{"formula": "amorphous InGaZnO4 (a-InGaZnO4)", "case": "Zn atom (bonded to 4 O; 2.99 Å from the defect) at interstitial H (charge +1; as a hydroxyl; nearest metals Zn at 2.4 Å, Zn at 2.5 Å, Zn at 2.5 Å, In at 2.7 Å and Ga at 2.9 Å)", "xc": "HSE06 on r²SCAN geometries", "remark": "such values missed their lab check; a learned potential made the glass", "⁶⁷Zn quadrupolar coupling constant C_Q [MHz]": 25.7}